Computed values

Q: What does r2SCAN+rVV10 give for a top Ga atom (originally bonded to 3 N and 2 Cl) carrying 1 tfac (the surface has 1 Cl fewer; tfac = trifluoroacetylacetonate) on GaN(0001):Cl (3 Cl per 4 top Ga) (in-plane supercell area: 1.05 nm2) (remark: the polar slab has an unscreened field)?
A: The Ga Bader charge is 1.77 e, the net Bader charge of all ligands is -0.71 e, the outward displacement Δz of the gallium atom is 0.01 Å, the shortest bond distance from the Ga atom to the surface is 1.95 Å and the number of remaining Ga–surface bonds is 3.

Task: estimate the r2SCAN+rVV10 result for a top Ga atom (originally bonded to 5 F) carrying 1 dmae (the surface has 1 F fewer; dmae = 2-dimethylaminoethoxide) on 5-fold site on the GaF3(01-12) surface (in-plane supercell area: 2.01 nm2).
Answer: Ga Bader charge 2.12 e, net Bader charge of all ligands -0.40 e, outward displacement Δz of the gallium atom 0.51 Å, shortest bond distance from the Ga atom to the surface 1.90 Å and number of remaining Ga–surface bonds 4